Computed values

formula; space group; case; theory; remark; result
Mo(110) (clean surface); -; O atom (bonded to C) of intact adsorbed Co(CO)3(NO), coverage 0.89 per nm²; r2SCAN ΔSCF on r2SCAN+rVV10 geometries; not checked against measurements; O 1s BE shift, initial-state part (adsorbate-free surface WF added, reference: O bonded to C in gas-phase Co(CO)3(NO)) -0.61 eV
(0001) face of beta-Si3N4 carrying 6.0 NH2 sites and 6.0 NH sites per nm²; -; "band of the wag of H bonded to two B (mixed with the twist of BH2 bonded to B and N; wag of BH2 bonded to B and N; one mode per cell) at the reacting site after the step N-H* + B2H6 → N-B2H5* + H2, 1.5 nm² cell"; r2SCAN+rVV10; "such values missed their lab check in r2SCAN+rVV10; the product may have lower forms"; harmonic frequency 1070 cm-1
alpha-Al2O3; R-3c, #167; Ca_Al–Si_Al pair, charge -2, C1 symmetry, local vibrational mode: the only one, mainly a stretch of O-Si; DFT (r2SCAN); -; "squared amplitude of the normalised mass-weighted eigenvector on one O atom at a distance of 1.66 Å from the defect Si 0.51; fraction of the mode's kinetic energy localized on the defect's Si atom 0.18; fraction of the mode's kinetic energy on a nearby O atom 0.09"
clean GaN(10-10) surface; -; "F atom (bonded to Ga of the surface; F-surface Ga 1.75 Å) of reacted SF6 (split into F3S (on N), F (on N) and 2 × F (on Ga)), coverage 1.01 per nm²"; r2SCAN ΔSCF on r2SCAN+rVV10 geometries; "its lab check passed, but had no case like this; other products may be lower"; BE(F 1s) relative to E_vac of the surface prior to adsorption (single-line experimental calibration) 688.48 eV
amorphous oxide with a metal composition of In:Ga:Zn = 1:3:6; -; "Zn atom (neighbours O at 1.92, 1.92 and 2.07 Å; H at 1.68 Å; nearest metal Zn at 2.67 Å; 1.68 Å from the defect) at interstitial H (charge -1; as H on metal; nearest metals Zn at 1.7 Å, Zn at 1.7 Å, Zn at 3.1 Å, Zn at 3.1 Å and Zn at 3.3 Å)"; HSE06 on r2SCAN geometries; "such values missed their lab check; a learned potential made the glass; usually not the lowest form at this charge; the sign means little, as η is near 1"; "nuclear quadrupole coupling constant C_Q of ⁶⁷Zn -19.9 MHz; asymmetry parameter of the nuclear quadrupole interaction 0.96"
monoclinic ZrO2; P21/c; C on O's site, on the O site with 3 Zr neighbours at a mean 2.09 Å, net spin 1 μB at charge +5 and 0 μB at charge +4, in a metastable form at charge +5; hybrid DFT (HSE06); "it has rearranged away from the named sites; one charge is never the lowest (negative U)"; "mass-weighted lattice relaxation ΔQ between the +5 and +4 charge states 4.48 amu^½ Å; maximum displacement of any atom between the q = +5 and q = +4 geometries 0.62 angstrom"
w-AlN; -; Zr_Al center, charge 0, spin 1/2, about Cs symmetry, nucleus: Al with 4 N at 1.87 to 1.92 Å, 2.95 Å from the atom with the most spin, mean of 2 alike; DD-PBE0 on HSE06 geometries; -; "aluminum-27 nuclear quadrupole coupling eQV_zz/h -4.08 MHz; atomic spin population (Voronoi partitioning) 0.019 electrons"
4H-SiC; P6_3mc, #186; Na_C center, 4H polytype, hexagonal (h) C site, charge +2, 1 unpaired electron, Na relaxed off the site, like an interstitial beside a vacancy, no free-carrier scattering, 1e20 defects/cm³, averaged over directions; r2SCAN + T-matrix and Boltzmann transport; "this method missed its lab check on dopants that give free carriers; leaves out scattering by the defect's spin or reorientation; may not be converged in the phonon mesh"; κ_lat at 300 K with the defects modeled as pure mass disorder 397 W m-1 K-1
diamond-cubic Ge; -; Co_i center, charge +1, 2 unpaired electrons; DFT (r2SCAN); -; isotropic on-site force constant of Co 2.9 eV/Å²
ScAl7N8; Cm, #8; Er_Al center, an ordered alloy, on the 2a site with 4 N neighbours at a mean 1.91 Å; hybrid DFT (HSE06); this charge state isn't settled; "closest erbium–nitrogen distance, charge state 0 2.16 angstrom; Δr(Er) from the lattice site, q = 0 0.06 angstrom"
Ru; P63/mmc; cleavage through a sheet of Ag on Ru sites in the (0001) plane, 3.95 Ag per nm² or 1 per 4 primitive cells of the plane, neutral cell, cut between atomic planes 2.13 Å apart; r2SCAN+rVV10 on r2SCAN geometries; not checked against measurements; "change in rigid work of separation per Ag atom relative to the pure crystal -1.57 eV; σ_max of the rigid traction–separation curve (estimated at the r²SCAN peak position) 35.9 GPa; relative change in peak traction compared with the pure crystal, estimated at the r2SCAN peak opening -14.5 %"
Ta(CH3)3Cl2* on Si-terminated TaSi2(10-12) precovered by CH3* at 6.5 nm⁻²; -; 1.53 nm² cell; optB88-vdW//rev-vdW-DF2; "the same calculation in rev-vdW-DF2 missed its lab check on clean surfaces; the surface itself rearranges; it binds differently on the clean surface"; change in adsorbate binding energy from the clean surface (positive = weakened, negative = strengthened) 0.43 eV
a-Ga-Zn-O (cation ratio Ga:Zn = 1:5); -; "O atom (bonded to 1 Ga and 3 Zn; 3.28 Å from the defect) at interstitial H (charge -1; as a hydroxyl; nearest metals Zn at 2.4 Å, Zn at 2.5 Å, Zn at 2.6 Å, Zn at 2.6 Å and Zn at 2.8 Å)"; DFT (r2SCAN); "not checked against measurements; a learned potential made the glass; it may ionize in a larger cell; metals trap two of the electrons, and in HSE06 such forms are almost never as stable as charge +1; includes a lasting rearrangement of the glass; without the cell's charged background, about 0.2 eV higher per unit of positive charge; with the core hole its sign may differ"; "O 1s binding energy shift without final-state effects, relative to the O average in the defect-free film 0.03 eV; initial-state chemical shift of the O 1s XPS binding energy from the same atom's defect-free value -0.03 eV"
niobium-doped 2H-MoTe2 (P63/mmc) at a doping level of 5.4×10²⁰ atoms/cm³ (4.17% Mo-site substitution); -; bulk layered crystal, periodic array of neutral dopants, at the undoped r2SCAN+rVV10 lattice, no spin-orbit coupling; TASK on r2SCAN+rVV10 geometries; not checked against measurements; number of free holes contributed by each dopant atom 1
F-decorated V_O near the interface of Al-doped HfO2/SiO2 on Si(001); -; 0.5 Å into the amorphous SiO2 from interface 2, the first interface of SiO2 with HfO2; HISS; "one site in one model; the passivant doesn't stay bonded at the defect; includes a wider rearrangement of the stack; the same calculation in HSE06 missed its lab check"; trap energy ET − EV for the +1/-1 transition, referenced to the Si valence band 0.67 eV
Al2O3 film on the Ga-terminated GaSb(001) substrate; -; "O atom (bonded to 1 Al at 1.71 Å and 2 Ga at 1.97 to 2.03 Å; 0.4 Å into the GaSb from the interface) in a stack"; HSE06 ΔSCF; "atoms' shifts narrowly missed their lab check; one small model of the interface; includes this model's interface dipole"; core-level shift (CLS) of O 1s from its mean binding energy at interior sites of the amorphous Al2O3 -2.05 eV